First-principles data

r2SCAN predicts that a neutral Nb monovacancy (V<sub>Nb</sub>) in Ba<sub>3</sub>Nb<sub>2</sub>O<sub>9</sub>Y (P-3m1) (30-atom cell, μ<sub>i</sub> = μ<sub>i</sub>(pure element)) has a ΔE<sub>f</sub> of 13.07 eV.